Computed values

Crystal  Space group  Case  Theory  Result  lab value
C10H8BrNO2S  P-1  -  HSE06+D3  electron band mass 1.76 m0  -
SnGe5Se5Te  P2/m  -  AM05  cell volume per atom 23.1 A^3/atom  -
Ni2PdIn2  P3m1  on the lattice of Ni2CuIn2  r²SCAN  B0 149 GPa  -
Mg2Si  Pnma  +1.6% uniaxial strain along [001], other dimensions held  HSE06  theoretical energy gap 0.00 eV  unstrained Mg2Si (cubic, Fm-3m): band gap = 0.77 eV